When an In atom (neighbours O at 2.09, 2.14, 2.15, 2.17, 2.21 and 2.27 Å; nearest metal Ga at 3.00 Å; 5.32 Å from the defect) at an O vacancy holding one H (charge 0; as H on metal; the missing O was bonded to 2 Ga and 1 Zn; nearest metals Ga at 1.8 Å, Ga at 2.0 Å, Zn at 2.1 Å, Ga at 2.9 Å and Ga at 3.6 Å) in amorphous indium gallium zinc oxide with an atomic ratio of In:Ga:Zn = 1:4:1 is calculated with r²SCAN (remark: a learned potential made the glass; it may ionize in a larger cell; this form is never the stable one in HSE06), the integrated s spin density within the atom's PAW sphere is 0.005 electrons, the on-site p spin magnetisation within the PAW radius is 0.001 electrons and the local d spin magnetization in the PAW sphere is 0.001 electrons. When the gas-phase reaction SiH3N(C(CH3)(NCH(CH3)2))(CH(CH3)2) → SiH3N(C(CH3)(NCHCH3))(CH(CH3)2) + CH3 is calculated with a collision-limit estimate on ωB97M-V//PBE0-D3(BJ) with Lindemann falloff (remark: not checked against measurements), the log10(k_max / s⁻¹) at 300 °C in 100 Pa N2, with k_max an upper bound on the rate constant is -9.6. We ran ωB97M-V//ωB97X-D3(BJ) on the reaction W(C6H6)(CO)3⁺(g) → W(CO)3⁺(g) + C6H6(g) (remark: not checked against measurements) and found that its fragmentation energy at 0 K is 4.16 eV. When the O-site F dopant in amorphous InGaZnO (In/Ga/Zn = 3/2/1) (threefold O site in the pristine host, with Ga at 1.82 Å, Zn at 1.88 Å and In at 2.14 Å) is calculated with HISS (remark: a learned potential made the glass; not checked against measurements; one site in one model), the (+/-) thermodynamic transition level below the conduction band edge is -0.63 eV. When a stack of α-In2Se3-type Ga2Se3 (fourfold side down), α-In2Se3-type Ga2Se3 (fourfold side down) and α-In2Se3-type Ga2Se3 (fourfold side up) (bottom to top) in AbBcA BcCaB CbAaC stacking (registry given bottom first, anions in caps) is calculated with rev-vdW-DF2 (remark: not checked against measurements), the unit-cell parameter frozen at the single-layer value is 3.808 Å. When an O vacancy holding one H in amorphous In-Ga oxide (In:Ga = 1:2) is calculated with DD-PBE0 (remark: a learned potential made the glass; not checked against measurements; some of its traps are shallow in r2SCAN, and may ionise in a larger cell), the std. dev. of the charge-state transition level ε(+1/-1) over sites is 0.30 eV and the site-to-site variation (standard deviation) of the +1/-1 level, after any energetically favourable hop at each charge is 0.28 eV. When an N atom (bonded to 2 C and Hf) of intact adsorbed HfCp(NMe2)3 on pristine monoclinic ZrO2(-111) (surface coverage 0.75 nm⁻²) is calculated with r²SCAN ΔSCF on r²SCAN+rVV10 geometries (remark: its lab check passed, but had no case like this), the N 1s core-level binding energy (CLBE, from the surface's pre-adsorption vacuum level, aligned to one measured peak) is 402.50 eV. We ran LAK on r²SCAN geometries on an O atom (bonded to 2 Ga and 1 Zn; 2.64 Å from the defect) at an O vacancy (charge +2; the missing O was bonded to 2 In and 1 Ga; nearest metals Ga at 2.0 Å, Ga at 2.4 Å, In at 2.4 Å, In at 3.0 Å and Ga at 3.0 Å) in amorphous indium gallium zinc oxide with an atomic ratio of In:Ga:Zn = 1:3:2 (remark: such values missed their lab check; a learned potential made the glass; includes a lasting rearrangement of the glass) and found that its ¹⁷O quadrupole coupling C_Q (eQV_zz/h) is 4.06 MHz. When AlMeCl2 adsorbed on bare anatase TiO2(101) (molecular adsorbate, areal density 0.86 nm⁻²) is calculated with rev-vdW-DF2//r²SCAN+rVV10 (remark: not checked against measurements; counts from the monomer, though the vapour can be largely dimers), the ΔE_ads (negative means binding) is -2.24 eV. We ran ωB97M-V//ωB97X-D3(BJ) on O atom loss from gaseous AsO2Br to form AsOBr (remark: not checked against measurements) and found that its bond dissociation energy D_0 is 2.72 eV. When hydrolytic Si–O cleavage facilitated by aqueous F⁻ in a Si(OH)3-OSiH3 cluster representing SiO2 (3 additional explicit water molecules, 1 M etchant, associative mechanism) is calculated with PBE0-D3(BJ)/SMD//B3LYP-D4 (remark: this method missed its lab check), the relative Gibbs energy of the pre-reactive complex (25 °C, separated reactants as zero) is 2.4 kJ/mol, the G(TS1) − G(separated reactants) for Si–O bond formation with H transfer at 25 °C is 70.9 kJ/mol, the Gibbs free energy of the intermediate (adduct) relative to the separated reactants at 25 °C is 52.3 kJ/mol, the free energy of the second transition state (Si–O bond breaking and hydrogen transfer) with respect to the isolated reactants at 25 °C is 69.5 kJ/mol and the Gibbs free energy change from the separated reactants to the product complex at 25 °C is 10.3 kJ/mol. We ran GGA-PBEsol on a single Ag adatom at a B step (with a triangular microfacet) of Cu(111) and found that its E(step foot) − E(terrace) is -0.569 eV.